| Compound | Case | Method | Remark | Result |
|---|---|---|---|---|
| O at the (11-24)[1-100] symmetric tilt grain boundary in hcp Ru | one solute atom per 0.65 nm² | DFT-r2SCAN | not checked against measurements; the host has moments that may be an artifact | energy to move an interstitial solute from bulk Ru to the free surface, solute as found on cleavage (negative if bound) -4.11 eV |
| B at the coincidence interface between Ru(0001) and β-Si3N4(0001) | one solute atom per 1.58 nm², matched at 25:3 surface cells, rotated by 30°, Si3N4 strained by 2.6% and 2.6% | DFT-r2SCAN | not checked against measurements; an idealized interface, with no sites tried inside the Si3N4 | surface segregation energy of an interstitial solute from bulk Ru onto the Ru fracture surface (< 0 when bound) -1.22 eV |
| H at the Ru(0001)/N-terminated wurtzite AlN(000-1) coincidence interface | one solute atom per 0.76 nm², matched at 4:3 surface cells, rotated by 30°, AlN strained by 0.5% and 0.5% | DFT-r2SCAN | not checked against measurements; an idealized interface, with no sites tried inside the AlN | surface segregation energy of an interstitial solute from bulk Ru onto the Ru fracture surface (< 0 when bound) -0.95 eV |
| H segregant at the Ti-terminated Ru(0001)/TiN(111) coincidence interface | one solute atom per 1.01 nm², matched at 16:13 surface cells, rotated by 13.9°, TiN strained by 0.3% and 0.3% | DFT-r2SCAN | not checked against measurements; an idealized interface, with no sites tried inside the TiN; the conductor would break within itself first | surface segregation energy of an interstitial solute from bulk Ru onto the Ru fracture surface (< 0 when bound) -0.97 eV |
| B at the coincidence interface of Ru(0001) with N-terminated WC-type TaN(0001) | one solute atom per 1.01 nm², matched at 16:13 surface cells, rotated by 13.9°, TaN strained by 2.2% and 2.2% | DFT-r2SCAN | not checked against measurements; an idealized interface, with no sites tried inside the TaN; the fracture surfaces are metastable | surface segregation energy of an interstitial solute from bulk Ru onto the Ru fracture surface (< 0 when bound) -1.16 eV |
| N-segregated Ru(0001)/3C-SiC(111) coincidence interface, Si-terminated | one solute atom per 0.76 nm², matched at 4:3 surface cells, rotated by 30°, SiC strained by 1.4% and 1.4% | DFT-r2SCAN | not checked against measurements; an idealized interface, with no sites tried inside the SiC | surface segregation energy of an interstitial solute from bulk Ru onto the Ru fracture surface (< 0 when bound) -3.10 eV |
| carbon at the (0001)/(0001) ruthenium–titanium coincidence interface | one solute atom per 1.01 nm², matched at 16:13 surface cells, rotated by 13.9°, Ti strained by 2.2% and 2.2% | DFT-r2SCAN | not checked against measurements; an idealized interface, with no sites tried inside the Ti; a lower, rearranged form isn't counted; the conductor would break within itself first | free-surface segregation energy from an interstitial site in bulk Ru (negative if bound) (solute on the Ti fracture surface) -2.46 eV |